PBEsol run on Cu2AlBSe4 (space group I-4), (100)-oriented surface, 13.4 Å thick layer finished: IP = 5.5 eV
rVV10 run on Pt4S3Se5 (space group Cm), two-dimensional (2D) nanosheet, 2L (remark: doubtful) finished: IP = 5.0 eV